* sinoite (disilicon dinitride oxide), cerium substituting for silicon: DD-RSH-CAM (remark: less sure for a partly filled d or f shell; a charge may not be stable; the host's gap may be too wide; not checked against measurements) (2−/1−) level relative to the valence band maximum 7.19 eV, (2−/1−) level's depth below the conduction band minimum 0.92 eV, (3−/2−) level relative to the valence band maximum 7.19 eV, (3−/2−) level's depth below the conduction band minimum 0.92 eV
* polar orthorhombic hafnium(IV) oxide (Pca21), complex of silicon substituting for hafnium and the hydrogen interstitial, energetically preferred configuration in each charge state: HSE (remark: not checked against measurements) (1−/1+) level relative to the valence band maximum 3.66 eV, linear pressure coefficient of ε(+1/-1) − E_VBM 27 meV/GPa, pressure coefficient of the (+1/-1) transition level relative to the conduction band, as depth below the CBM -18 meV/GPa